Pt2 S1 Se5 Te2 Zr2 (space group Pm, no. 6)
functional: r2SCAN+rVV10
mass density: 7.075 g cm⁻³
⟨dNN⟩: 2.603 Å
unit-cell parameter a: 6.539 Å
unit-cell edge length b: 3.782 Å
c: 11.91 Å
lattice parameter β (conventional cell): 91.27 deg

Ag1 Pd4 Sn1 (space group F-43m, no. 216)
functional: r²SCAN
mass density: 10.47 g cm⁻³
⟨dNN⟩: 2.786 Å
unit-cell parameter a: 7.452 Å
average distance d_avg from Pd to the 6 nearest atoms: 2.635 Å

Y4O2IBr3 (space group Cm)
functional: r2SCAN+D3(BJ)
mass density: 4.726 g cm⁻³
⟨dNN⟩: 2.509 Å
unit-cell parameter a: 20.36 Å
unit-cell edge length b: 3.920 Å
c: 6.687 Å
lattice parameter β (conventional cell): 96.64 deg

Ge1 Nb3 Si2 Zr3 (space group P-62m, no. 189)
functional: r²SCAN
mass density: 6.843 g cm⁻³
⟨dNN⟩: 2.719 Å
unit-cell parameter a: 7.245 Å
c: 3.636 Å
average distance d_avg from Nb to the 11 nearest atoms: 3.009 Å

Ag1 Bi4 Pd8 Y3 (space group I4/mmm, no. 139)
functional: r²SCAN
mass density: 10.44 g cm⁻³
⟨dNN⟩: 2.942 Å
unit-cell parameter a: 7.158 Å
c: 12.79 Å
average distance d_avg from Y to the 14 nearest atoms: 3.156 Å
average distance d_avg from Ag to the 14 nearest atoms: 3.172 Å

Y2HfZrZn12 (space group P-6m2)
functional: r²SCAN
mass density: 7.555 g cm⁻³
⟨dNN⟩: 2.726 Å
unit-cell parameter a: 6.005 Å
c: 8.672 Å
average distance d_avg from Zr to the 12 nearest atoms: 2.930 Å
average distance d_avg from Hf to the 12 nearest atoms: 2.917 Å

Ba2SiGe3 (space group Imm2)
functional: PBEsol
mass density: 5.368 g cm⁻³
⟨dNN⟩: 2.813 Å
unit-cell parameter a: 4.303 Å
unit-cell edge length b: 9.628 Å
c: 7.775 Å
average distance d_avg from Si to the 3 nearest atoms: 2.481 Å

Ir6 Ni1 Ru1 (space group Cmmm, no. 65)
functional: r²SCAN
mass density: 19.75 g cm⁻³
⟨dNN⟩: 2.685 Å
average distance d_avg from Ni to the 12 nearest atoms: 2.690 Å
average distance d_avg from Ru to the 12 nearest atoms: 2.694 Å